Simulation summary

With TASK, we obtain for Si replacing Hf near the interface of an amorphous HfO₂ layer on amorphous SiO₂ (layer: amorphous HfO₂, distance from interface 2: 0.3 Å, bonded atoms: 7 O) (remark: one site in one model; a metastable level in HSE06; the glass itself may hold the carrier; not converged with the cell's size; the same calculation in HSE06 missed its lab check) a (0/-1) charge transition level above the VBM of amorphous HfO₂ of 4.90 eV and a (-1/-2) charge transition level above the VBM of amorphous HfO₂ of 4.83 eV. With HSE06 hybrid DFT, we obtain for an O vacancy with added 2 H near the interface of amorphous HfO2 on amorphous Al2O3 (0.1 Å into the amorphous Al2O3 from interface 1) (remark: one site in one model; the passivant doesn't stay bonded at the defect; the defect moves or rebonds away from this site; a nearby site is lower; a lower state of another sort isn't counted; its depth differs with its charge; this method missed its lab check) a (+4/+2) charge transition level above the VBM of amorphous HfO₂ of 3.33 eV.